Simulation summary

formula; symmetry; method; remark; result
BaTi2HfO6; P4/mmm; DFT-PBEsol; -; "lattice constant a 3.903 Å; unit-cell edge length c 7.652 Å; density ρ 7.229 g/cm^3; average nearest-neighbor distance 2.063 Å"
WPtO4; Cmmm; SevenNet-0 (machine-learned potential); doubtful: it relaxed to a cell whose proportions differ from the given one's by over 8%; "Voigt–Reuss–Hill shear modulus 58.80 GPa; aggregate Young's modulus Y (VRH) 162.9 GPa"